a bilayer of H-WSTe (S-W-Te from the bottom) on H-WSTe (Te-W-S from the bottom) in AbA BaB stacking, sites lettered from the bottom, anions in capitals
functional: rev-vdW-DF2
remark: not checked against measurements
frequency of the shearing vibration between rigid layers: 13.3 cm^-1
layer-breathing mode (LBM) frequency for rigid layers: 27.8 cm^-1

a bilayer of SnSSe (Se-Sn-S from the bottom) on SnSSe (S-Sn-Se from the bottom) in AbC AbC stacking, sites lettered from the bottom, anions in capitals
functional: optB86b-vdW
remark: not checked against measurements
frequency of the shearing vibration between rigid layers: 18.5 cm^-1
layer-breathing mode (LBM) frequency for rigid layers: 28.7 cm^-1